Li2MgGa in Fm-3m, No. 225 | vdW-DF-cx | lowest q = 0 optical phonon frequency ν_opt (minus sign if imaginary): 147.9 cm-1